Computed values

| Formula | Space group | System | Functional | Remark | Result |
|---|---|---|---|---|---|
| BaMg2AuAg | I4mm | (100) surface, 6.7 Å film | HSEsol | - | density of states within about 0.2 eV of the Fermi level 0.395 states/eV per atom |
| Au3Hf2 | P4/nmm | (100) surface, 7.0-Å-thick slab | TM | - | density of states within about 0.2 eV of the Fermi level 0.648 states/eV per atom |
| Pt6ScMg8 | R-3 | (11-20) surface, 7.7-Å-thick slab | r2SCAN+SOC | - | density of states within about 0.2 eV of the Fermi level 0.426 states/eV per atom |
| Ba4TeI4 | C2/m | - | r2SCAN | - | density of states within about 0.2 eV of the Fermi level 0.435 states/eV per atom; shear modulus (Hill average) 8.29 GPa; Young's modulus (Hill average) 20.96 GPa; Poisson's ratio (Hill average) 0.264; longitudinal speed of sound in a polycrystal 2.354 km/s; transverse speed of sound in a polycrystal 1.333 km/s |
| Ni2YGe | P6_3/mmc | (10-10) surface, 10.5-Å-thick slab | r2SCAN+rVV10 | - | density of states within about 0.2 eV of the Fermi level 0.639 states/eV per atom |
| La2Ag2O5 | C2/m | (100) surface, 18.4 Å film | PBEsol | - | density of states within about 0.2 eV of the Fermi level 0.281 states/eV per atom |
| Sc5ZrIn4 | P4/mmm | - | r2SCAN | - | density of states within about 0.2 eV of the Fermi level 0.765 states/eV per atom |
| BiAu | - | (10-10) surface slab, thickness of about 12 Å, with substitution of the outermost Bi by Pb | BEEF-vdW | - | density of states within about 0.2 eV of the Fermi level 0.372 states/eV per atom |
| Ru2TiSi | Fm-3m | (110) surface, 10.5-Å-thick slab | PBEsol | - | density of states within about 0.2 eV of the Fermi level 0.436 states/eV per atom |
| RhRu3 | Imm2 | (100) surface, 5.4-Å-thick slab | r2SCAN+SOC | - | density of states within about 0.2 eV of the Fermi level 1.446 states/eV per atom |
| Ba2CuN2 | I4/mmm | (100) surface, 6.0 Å film | r2SCAN | - | density of states within about 0.2 eV of the Fermi level 0.596 states/eV per atom |
| Ga2Zn2Pt2Sc | R-3m | (0001) surface, 20.7-Å-thick slab | HSE06 | - | density of states within about 0.2 eV of the Fermi level 0.366 states/eV per atom |
| TaTi2Ge | P4/mmm | (110) surface, 4.7-Å-thick slab | PBEsol | - | density of states within about 0.2 eV of the Fermi level 1.530 states/eV per atom |
| GaZn2Hf2 | Cmmm | (110) surface, 4.0-Å-thick slab | PBEsol | - | density of states within about 0.2 eV of the Fermi level 1.105 states/eV per atom |
| SnInCu | F-43m | - | LDA | - | density of states within about 0.2 eV of the Fermi level 0.369 states/eV per atom; mean Fermi velocity 11.91 10⁵ m/s |
| InCuAgHf | F-43m | (110) surface, 9.2-Å-thick slab | HSE06 | doubtful | density of states within about 0.2 eV of the Fermi level 0.429 states/eV per atom |
| NbTaHf2Ge2 | Immm | (100) surface, 7.6-Å-thick slab | r2SCAN+SOC | - | density of states within about 0.2 eV of the Fermi level 1.005 states/eV per atom |
| Ta3C2 | R-3m | (11-20) surface, 10.9 Å film | PBEsol | - | density of states within about 0.2 eV of the Fermi level 0.533 states/eV per atom |
| Ni6Ir2Mn | P-1 | - | r2SCAN | not the ground state | density of states within about 0.2 eV of the Fermi level 0.984 states/eV per atom; spin polarisation near the Fermi level -40.53 %; largest spin moment on one atom 3.534 μB |
| Hf5In3 | P4/mmm | - | PBEsol | - | density of states within about 0.2 eV of the Fermi level 0.910 states/eV per atom; shear modulus (Hill average) 43.26 GPa; Young's modulus (Hill average) 113.7 GPa; elastic constant C11 193.4 GPa; elastic constant C12 21.01 GPa; elastic constant C13 81.81 GPa |
| CuRuYLa | - | (110) surface slab, thickness of about 7 Å, with substitution of the outermost Cu by Au | PBEsol | - | density of states within about 0.2 eV of the Fermi level 0.643 states/eV per atom |
| CaCuSn | P4/nmm | - | PBEsol | - | density of states within about 0.2 eV of the Fermi level 0.491 states/eV per atom |
| BaPdZnAl | R3m | (11-20) surface, 8.7 Å film | LDA | doubtful | density of states within about 0.2 eV of the Fermi level 0.740 states/eV per atom |
| FeCr4Nb5 | P4/mmm | - | HSE03 | - | density of states within about 0.2 eV of the Fermi level 0.897 states/eV per atom; spin polarisation near the Fermi level -34.88 %; largest spin moment on one atom 2.471 μB |